Simulation summary

* *CH2CCH + *O → *CH2CC + *OH on Ir(211): harmonic transition-state theory on optB88-vdW//rev-vdW-DF2 (remark: the same calculation in rev-vdW-DF2 missed its lab check on barriers) log10(k_f/s⁻¹) at 200 °C, per site at unit coverages -4.6, log10(k_f/s⁻¹) at 300 °C, per site at unit coverages -1.5, log10(k_f/s⁻¹) at 400 °C, per site at unit coverages 0.7, base-10 logarithm of the per-site reverse rate constant in s⁻¹ at 300 °C and unit coverages -2.7
* decomposition of surface-bound cyclo[C(C(CH)(CH2))CCHC(CH2)CHCH] to adsorbed cyclo[C(C(C)(CH2))CCHC(CH2)CHCH] and adsorbed H over Ru(10-15): harmonic transition-state theory on optB88-vdW//rev-vdW-DF2 (remark: the same calculation in rev-vdW-DF2 missed its lab check on barriers) base-10 logarithm of the forward reaction rate constant in s⁻¹ at 200 °C 4.6, base-10 logarithm of the forward reaction rate constant in s⁻¹ at 300 °C 6.2, base-10 logarithm of the forward reaction rate constant in s⁻¹ at 400 °C 7.3, base-10 logarithm of the per-site reverse rate constant in s⁻¹ at 300 °C and unit coverages 3.4
* the reaction AlHI2* → AlI2* + H* on Mo(110): harmonic transition-state theory on optB88-vdW//rev-vdW-DF2 (remark: the same calculation in rev-vdW-DF2 missed its lab check on barriers; a bond is so stretched that an adsorbate may be little more than its pieces; no saddle, as the path falls straight to the products; a reactant or product has no intact minimum; further bonds break past the saddle) base-10 logarithm of the forward reaction rate constant in s⁻¹ at 200 °C 11.9, base-10 logarithm of the forward reaction rate constant in s⁻¹ at 300 °C 12.1, base-10 logarithm of the forward reaction rate constant in s⁻¹ at 400 °C 12.2
* the reaction CF3CO* → CF3* + CO* on Rh(111) precovered with 4.0 CO per nm², 1.01 nm² cell: harmonic transition-state theory on RPBE//rev-vdW-DF2 base-10 logarithm of the forward reaction rate constant in s⁻¹ at 200 °C -1.1, base-10 logarithm of the forward reaction rate constant in s⁻¹ at 300 °C 1.4, base-10 logarithm of the forward reaction rate constant in s⁻¹ at 400 °C 3.2, base-10 logarithm of the per-site reverse rate constant in s⁻¹ at 300 °C and unit coverages -7.2